First-principles data

crystal  space group  case  functional  mean distance from Si to 2 O neighbours (for the defect's Si) [Å]  bond length N-Si (at the defect) [Å]
HfZrO4  #7  N_O-Si_Hf associate, polar orthorhombic phase, Hf and Zr in alternate (001) planes, charge -1, at a 4-fold site of O, C1 symmetry  PBEsol at r2SCAN's lattice  1.654  1.686